First-principles data

1. Ca1 Ga1 Si1 Y1 in Amm2: PBEsol lowest ω_opt(Γ) (< 0 if imaginary) 119.3 cm^-1, electron-phonon coupling strength λ 0.441, electron mean free path λ (300 K) 3.768 nm
2. wurtzite boron nitride, [11-20], [1-100] shear strain component = +2.25%: PBEsol lowest ω_opt(Γ) (< 0 if imaginary) 467.4 cm^-1
3. LaYMn2Co2P4 in C222: MACE-MPA-0 (machine-learned potential) lowest ω_opt(Γ) (< 0 if imaginary) 91.64 cm^-1
4. H1 S2 Sb1 in C2/m: HSE06+D3(BJ) lowest ω_opt(Γ) (< 0 if imaginary) -51.46 cm^-1